Simulation summary

With r²SCAN+rVV10, we obtain for the ligand transfer F* + B(OCH3)3 → OCH3* + BF(OCH3)2, which hands OCH3 to a top Hf atom (originally bonded to 5 F and 3 O) on fluorine-terminated m-HfO2(-111) with a F surface density of 18.3 nm⁻² (1.31 nm² slab cell) (remark: the starting site has a lower form; the surface is metastable, as it has a lower form) an O-Hf separation at the saddle point (bond formed in the reaction) of 1.95 Å, a B-F separation at the saddle point (bond formed in the reaction) of 1.41 Å, a r(B-O) at the TS, bond broken of 2.08 Å, a r(F-Hf) at the TS, bond broken of 2.31 Å and an ω_imag at the TS, lower bound on its absolute value of 139 cm-1.